Simulation summary

CoZr2S4 (Cm), (100) surface, ending in 4 S over 4 Zr, 4 S and Co, from the bulk band edges | DFT-r2SCAN | ionization potential 5.65 eV